Calculated properties

Q: What does DFT-r2SCAN give for HfSiGe2O8 (space group C2/m) (C2/m order with 33% unlike pairs)?
A: The ΔE relative to the C2/m ordered structure (67% unlike pairs) is 39.05 meV/atom.

Q: What does AM05 give for V$_4$MnRu (space group P4/mmm) (remark: doubtful: it includes the strain energy of another functional's geometry)?
A: The formation enthalpy is -0.29 eV/atom.

Q: What does PET-OMAD-S (machine-learned potential) give for Sc$_4$BiTeSeS (space group P2/m)?
A: The shear modulus (VRH average) is 42.31 GPa, the Young's modulus E in the Hill approximation is 106.5 GPa, the Poisson's ratio (Hill) is 0.258, the polycrystalline longitudinal sound velocity is 4.643 km s⁻¹, the shear sound speed (polycrystalline) is 2.651 km s⁻¹ and the θ$_D$^el is 314.8 K.

Q: What does MACE-MPA-0 (machine-learned potential) give for W6PtRh (space group P4/mmm) (remark: without LO-TO splitting)?
A: The maximum zone-center phonon frequency (no LO-TO splitting) is 119 cm⁻¹.

Task: estimate the DFT-PBEsol result for SnSiGe$_2$ (space group Amm2).
Answer: average volume per atom 24.7 Å³ per atom

Q: What does DFT-HSE06 give for SrHOF (space group P6$_3$mc) (+4.5% shear strain between [1-100] and [11-20])?
A: The calculated band-gap energy is 6.45 eV.

Task: estimate the DFT-HSE06 result for Sr3Ga3Ge2NbO14 (space group P321).
Answer: calculated minimum direct band gap 5.283 eV

Task: estimate the PET-OMat-S (machine-learned potential) result for Ag2Al (space group Pmmn) (-1.5% biaxial strain in the (001) plane).
Answer: strain-induced change in total energy 2.556 meV/atom and mean in-plane stress σ$_∥$ (positive = tensile) -1.575 GPa

Task: estimate the DFT-r2SCAN result for CuAu-ordered CuInS2 (space group P-4m2) (+1% uniaxial strain along [110]).
Answer: strong-absorption onset (α = 10 μm⁻¹) 1.918 eV, power reflection coefficient at 589 nm 26.07 %, n(589 nm) 2.907, extinction coefficient at 589 nm 0.682, n(193 nm) 2.104 and extinction coefficient at 193 nm 1.988
Experiment gives unstrained CuInS2 (chalcopyrite, I-42d) a refractive index of 2.6.

Task: estimate the WC result for CuZnInSe$_3$ (space group Cm) (remark: doubtful: it includes the strain energy of another functional's geometry).
Answer: formation enthalpy -0.49 eV/atom

Q: What does r2SCAN+D3(BJ) give for InGaAlSe$_3$ (space group Cm)?
A: The effective mass of electrons is 0.30 m_e.

Q: What does DFT-r2SCAN give for HfTi$_3$C$_3$Si (space group R3m) (+1% uniaxial strain along [0001], other dimensions held)?
A: The average DOS within approximately ±0.2 eV of the Fermi level is 0.287 states/eV per atom, the strain-induced change in total energy is 1.380 meV/atom and the uniaxial normal stress (compression negative) is 3.468 GPa.